Calculated properties

compound  system  functional  remark  result
gas-phase Al(CH3)3 + NH2 → Al(CH2)(CH3)2 + NH3 abstraction transition state  doublet path  ωB97X-D3(BJ)  -  r_C–H (breaking bond) 1.35 Å; breaking-bond C-H MBO 0.52; length of the developing nitrogen–hydrogen bond 1.40 Å; Mayer bond order (MBO) of the N–H bond being formed 0.35
gas-phase abstraction Rh(MeCp)(chd) + Br → Rh(cyclo[CH2CHCHCHCHCH])(MeCp) + HBr  chd: 1,3-cyclohexadiene  ωB97X-D3(BJ)  -  r(C–H) of the reacting bond in the first reactant 1.11 Å; Mayer bond order in reactant 1 of the C–H bond involved in the reaction 0.94; Hirshfeld charge of Rh in the first reactant 0.33 e; Hirshfeld (stockholder) charge on the carbon atom at the site of reaction in the first reactant -0.08 e
transition state of the gas-phase abstraction Cu(hfac)(vtms) + H → Cu(Si(CH2)(CH3)2(CHCH2))(hfac) + H2  doublet path; hfac: hexafluoroacetylacetonate, vtms: vinyltrimethylsilane, SiC5H12  ωB97X-D3(BJ)  -  r_C–H (breaking bond) 1.37 Å; breaking-bond C-H MBO 0.44; H–H distance of the bond being formed 0.94 Å; Mayer bond order of the nascent H–H bond 0.52
the transition state of the gas-phase abstraction In(CH3)3 + NH2 → In(CH2)(CH3)2 + NH3  doublet path  ωB97X-D3(BJ)  -  r_C–H (breaking bond) 1.36 Å; breaking-bond C-H MBO 0.56; length of the developing nitrogen–hydrogen bond 1.38 Å; Mayer bond order (MBO) of the N–H bond being formed 0.38
complex of Al(C2H5)3 with atomic fluorine that precedes the gas-phase abstraction yielding Al(CH3CH)(C2H5)2 and HF  doublet  ωB97X-D3(BJ)  -  d(C–H) for the bond broken by the reaction 1.10 Å; Mayer bond order of the C–H bond broken in the reaction 0.93; F-H internuclear distance for the bond formed in going from reactants to products 2.91 Å; F-H MBO (bond formed on reaction) 0.00
gas-phase abstraction Al(CH3CH(CH3)O)(CH3)2 + F → Al(CH3CH(CH3)O)(CH2)(CH3) + HF  -  ωB97X-D3(BJ)  -  r(C–H) of the reacting bond in the first reactant 1.10 Å; Mayer bond order in reactant 1 of the C–H bond involved in the reaction 0.93; Hirshfeld charge of Al in the first reactant 0.61 e; Hirshfeld (stockholder) charge on the carbon atom at the site of reaction in the first reactant -0.31 e
vapor-phase conversion of Mo(C6H6)(CO)2 into MoH(C6H6)(CH3)(CO)2 via CH4 oxidative addition  -  ωB97X-D3(BJ)  the path may end in a higher isomer of the product  separation in the product of the carbon and hydrogen atoms whose bond was cleaved 3.66 Å; product Mayer bond order for the broken carbon–hydrogen bond 0.00; newly formed Mo–C bond distance in the product 2.26 Å; Mayer bond order of the new Mo-C bond in the product 0.99; newly formed Mo–H bond distance in the product 1.70 Å; Mayer bond order of the new Mo-H bond in the product 0.79
the gas-phase abstraction Ru(PhEt)(chd) + F → Ru(cyclo[C(CHCH3)CHCHCHCHCH])(chd) + HF  PhEt: ethylbenzene, chd: 1,3-cyclohexadiene  ωB97X-D3(BJ)  -  r(C–H) of the reacting bond in the first reactant 1.10 Å; Mayer bond order in reactant 1 of the C–H bond involved in the reaction 0.94; Hirshfeld charge of Ru in the first reactant 0.32 e; Hirshfeld (stockholder) charge on the carbon atom at the site of reaction in the first reactant -0.07 e
homogeneous gas reaction Si(CH3)4 + Br → Si(CH2)(CH3)3 + HBr (abstraction by Br)  -  ωB97X-D3(BJ)  -  r(C–H) of the reacting bond in the first reactant 1.10 Å; Mayer bond order in reactant 1 of the C–H bond involved in the reaction 0.93; Hirshfeld (stockholder) charge on the carbon atom at the site of reaction in the first reactant -0.24 e
reactant complex of the gas-phase abstraction Sc(Me-amd)3 + OH → Sc(CH3NC(CH3)NCH2)(Me-amd)2 + H2O  doublet; Me-amd: N,N'-dimethylacetamidinate  ωB97X-D3(BJ)  -  d(C–H) for the bond broken by the reaction 1.10 Å; Mayer bond order of the C–H bond broken in the reaction 0.92; O-H internuclear distance for the bond formed in going from reactants to products 3.42 Å; O-H MBO (bond formed on reaction) 0.00
reactant complex of the gas-phase abstraction Sc(Me-amd)Cp2 + CH3 → Sc(CH3NC(CH2)NCH3)Cp2 + CH4  doublet; Me-amd: N,N'-dimethylacetamidinate  ωB97X-D3(BJ)  -  d(C–H) for the bond broken by the reaction 1.10 Å; Mayer bond order of the C–H bond broken in the reaction 0.94; C-H internuclear distance for the bond formed in going from reactants to products 2.96 Å; C-H MBO (bond formed on reaction) 0.00
reactant complex of the gas-phase abstraction Ni(tmeda)Cl2 + NH2 → Ni(CH3N(CH2)CH2CH2N(CH3)CH3)Cl2 + NH3  doublet; tmeda: tetramethylethylenediamine  ωB97X-D3(BJ)  spin-contaminated  d(C–H) for the bond broken by the reaction 1.10 Å; Mayer bond order of the C–H bond broken in the reaction 0.95; N-H internuclear distance for the bond formed in going from reactants to products 2.58 Å; N-H MBO (bond formed on reaction) 0.00
gas-phase abstraction W((CH3)3CN)2(N(CH3)2)2 + H → W(CH3C(CH2)(CH3)N)((CH3)3CN)(N(CH3)2)2 + H2  -  ωB97X-D3(BJ)  -  r(C–H) of the reacting bond in the first reactant 1.10 Å; Mayer bond order in reactant 1 of the C–H bond involved in the reaction 0.96; Hirshfeld charge of W in the first reactant 0.65 e; Hirshfeld (stockholder) charge on the carbon atom at the site of reaction in the first reactant -0.12 e
abstraction reaction Cl + Rh(Me-amd)(CO)2 → HCl + Rh(CH3NC(CH3)NCH2)(CO)2 (gas phase)  Me-amd: N,N'-dimethylacetamidinate  ωB97X-D3(BJ)  -  r(C–H) of the reacting bond in the first reactant 1.10 Å; Mayer bond order in reactant 1 of the C–H bond involved in the reaction 0.96; Hirshfeld charge of Rh in the first reactant 0.22 e; Hirshfeld (stockholder) charge on the carbon atom at the site of reaction in the first reactant -0.07 e
homogeneous gas reaction Ti(CH3)Cl3 + Cl → Ti(CH2)Cl3 + HCl (abstraction by Cl)  -  ωB97X-D3(BJ)  -  r(C–H) of the reacting bond in the first reactant 1.10 Å; Mayer bond order in reactant 1 of the C–H bond involved in the reaction 0.91; Hirshfeld charge of Ti in the first reactant 0.45 e; Hirshfeld charge of C in the first reactant -0.24 e
homogeneous gas reaction Al(C2H5)3 + Cl → Al(CH3CH)(C2H5)2 + HCl (abstraction by Cl)  -  ωB97X-D3(BJ)  -  r(C–H) of the reacting bond in the first reactant 1.11 Å; Mayer bond order in reactant 1 of the C–H bond involved in the reaction 0.90; Hirshfeld charge of Al in the first reactant 0.57 e; Hirshfeld (stockholder) charge on the carbon atom at the site of reaction in the first reactant -0.26 e
reactant complex of the gas-phase abstraction Rh(EtCp)(chd) + CH3 → Rh(cyclo[CH2CHCHCHCHCH])(EtCp) + CH4  doublet; chd: 1,3-cyclohexadiene  ωB97X-D3(BJ)  -  d(C–H) for the bond broken by the reaction 1.11 Å; Mayer bond order of the C–H bond broken in the reaction 0.93; C-H internuclear distance for the bond formed in going from reactants to products 2.94 Å; C-H MBO (bond formed on reaction) 0.00
reactant complex of the gas-phase abstraction Ru(Me-amd)2(CO)2 + CH3 → Ru(CH3NC(CH3)NCH2)(Me-amd)(CO)2 + CH4  doublet; Me-amd: N,N'-dimethylacetamidinate  ωB97X-D3(BJ)  -  d(C–H) for the bond broken by the reaction 1.11 Å; Mayer bond order of the C–H bond broken in the reaction 0.94; C-H internuclear distance for the bond formed in going from reactants to products 3.21 Å; C-H MBO (bond formed on reaction) 0.00
intermediate of the gas-phase oxidative addition Ru(Me-amd)2(CO) + CH4 → RuH(Me-amd)2(CH3)(CO)  singlet, with both the old and the new bonds; Me-amd: N,N'-dimethylacetamidinate  ωB97X-D3(BJ)  -  d(C–H) for the bond broken by the reaction 1.13 Å; Mayer bond order of the C–H bond broken in the reaction 0.85; Ru-C internuclear distance for the bond formed in going from reactants to products 2.60 Å; Ru-C MBO (bond formed on reaction) 0.23; Ru-H internuclear distance for the bond formed in going from reactants to products 1.91 Å; Ru-H MBO (bond formed on reaction) 0.17
transition state of the gas-phase abstraction Al(CH3CH(CH3)O)(CH3)2 + CF3 → Al(CH3C(CH3)O)(CH3)2 + CHF3  doublet path  ωB97X-D3(BJ)  -  r_C–H (breaking bond) 1.20 Å; breaking-bond C-H MBO 0.70; length of the developing carbon–hydrogen bond 1.64 Å; Mayer bond order (MBO) of the C–H bond being formed 0.29
gas-phase Hf(CH3O)4 + NH2 → Hf(CH3O)3(HCHO) + NH3 abstraction transition state  doublet path  ωB97X-D3(BJ)  -  r_C–H (breaking bond) 1.20 Å; breaking-bond C-H MBO 0.72; length of the developing nitrogen–hydrogen bond 1.55 Å; Mayer bond order (MBO) of the N–H bond being formed 0.27
gas-phase abstraction Ti(CH3)2Cp2 + O → Ti(CH2)(CH3)Cp2 + OH  -  ωB97X-D3(BJ)  -  r(C–H) of the reacting bond in the first reactant 1.10 Å; Mayer bond order in reactant 1 of the C–H bond involved in the reaction 0.91; Hirshfeld charge of Ti in the first reactant 0.34 e; Hirshfeld (stockholder) charge on the carbon atom at the site of reaction in the first reactant -0.28 e
gas-phase activation of CH4 by Cu(acac) to give the oxidative addition product CuH(acac)(CH3)  acac: acetylacetonate  ωB97X-D3(BJ)  a species has a lower, rearranged form; a species is a high-lying triplet, not what would really form  separation in the product of the carbon and hydrogen atoms whose bond was cleaved 3.21 Å; product Mayer bond order for the broken carbon–hydrogen bond 0.00; newly formed Cu–C bond distance in the product 2.54 Å; Mayer bond order of the new Cu-C bond in the product 0.19; newly formed Cu–H bond distance in the product 1.51 Å; Mayer bond order of the new Cu-H bond in the product 0.93
gas-phase abstraction Pt(CH3)2(cod) + Br → Pt(CH2)(CH3)(cod) + HBr  cod: 1,5-cyclooctadiene  ωB97X-D3(BJ)  -  r(C–H) of the reacting bond in the first reactant 1.10 Å; Mayer bond order in reactant 1 of the C–H bond involved in the reaction 0.96; Hirshfeld charge of Pt in the first reactant 0.36 e; Hirshfeld (stockholder) charge on the carbon atom at the site of reaction in the first reactant -0.27 e